Calculated properties

ferroelectric orthorhombic hafnium oxide, defect pair of an yttrium dopant on a hafnium site and the oxygen vacancy, charge 0, spin 1/2, on the O site with 3 Hf at a mean 2.10 Å, about C1 symmetry, nucleus: Hf with 6 O at 2.02 to 2.22 Å, 3.57 Å from the atom with the most spin by HSE06 (remark: hardly checked against measurements for such a metal; the electron may be partly the host's own; the orbital term is left out, and may be large; the isotropic part lacks core polarization) → principal ¹⁷⁷Hf hyperfine value (smallest in size) 58.2 MHz, principal ¹⁷⁷Hf hyperfine value (middle in size) 60.5 MHz, principal ¹⁷⁷Hf hyperfine value (largest in size) 86.6 MHz